{"compound": "Ni(CH3NC(CH3)NCH2) adspecies on the (111) surface of Ni/Si-terminated NiSi", "method": "rev-vdW-DF2", "internal Ni-N bond length of the adsorbate [Å]": 1.90}
{"compound": "Ni(CH3CH(CH3)NC(CH2)NCH(CH3)CH3) adsorbed on Si-terminated NiSi2(111)", "method": "rev-vdW-DF2", "internal Ni-N bond length of the adsorbate [Å]": 2.11}